Calculated properties

O vacancy with 2 La in place of 2 Hf beside it near the interface of amorphous HfO2 on monolayer WSe2, 2.0 Å into the amorphous HfO2 from interface 1 by HISS (remark: one site in one model; the defect moves or rebonds away from this site; includes a wider rearrangement of the stack; a lower structure may be missing; a hybrid's energy for a metal is a doubtful reference; not checked against measurements) -> passivation reaction energy (negative if exothermic) exchanging atoms with double hcp La and hcp Hf (Fermi level at mid-gap of monolayer WSe2) 0.96 eV